Simulation summary

bare Mo(110) surface versus a methylated amorphous SiO2 surface used to model SiOCH, with 2.8 Si-CH3 and 1.4 OH per nm², initial uptake of MoO2Cl2 after the inhibitor bis(dimethylamino)dimethylsilane (100 Pa; a full layer wherever it stays), precursor partial pressure 10 Pa by transition-state theory on optB88-vdW//r²SCAN+rVV10 (no better than guessing on published processes) (remark: r2SCAN+rVV10 missed its lab check on sticking probabilities; first steps on ideal surfaces, not a film's selectivity; one patch of a glass that a learned potential made; the slab may have a lower form; this approach missed its lab check on selectivity; uptake on Mo(110) is rough) -> log10 of the uptake rate on Mo(110) over that on SiOCH (250 °C) 8.6, log10 of the uptake rate on Mo(110) over that on SiOCH (400 °C) 7.6, log10 of the uptake rate on Mo(110) over that on SiOCH (550 °C) 6.9